Simulation summary

amorphous InGaZnO4, In atom (bonded to 5 O; 3.31 Å from the defect) at an O vacancy holding two H (charge +2; as one H on metal and a hydroxyl; the missing O was bonded to 1 Ga and 3 Zn; nearest metals Zn at 1.8 Å, Zn at 1.9 Å, Zn at 2.7 Å, Ga at 3.1 Å and In at 3.4 Å)
functional: r²SCAN
remark: such values missed their lab check, which had only other elements; a learned potential made the glass; the sign means little, as η is near 1
¹¹⁵In quadrupolar coupling constant C_Q: 98 MHz
electric-field-gradient (EFG) asymmetry η: 0.90